{"formula": "ordered HgSe₀.₄Te₀.₆", "sg": "Cm, no. 8", "xc": "PET-OMAD-S (machine-learned potential)", "remark": "without LO-TO splitting", "highest Γ-point phonon frequency [cm-1]": 165}
{"formula": "ordered MoS₁.₅Se₀.₅", "sg": "P3m1, no. 156", "case": "+1% uniaxial strain along [1-100]", "xc": "PBE+D3(BJ)", "mean transverse strain ε_trans [%]": -0.179}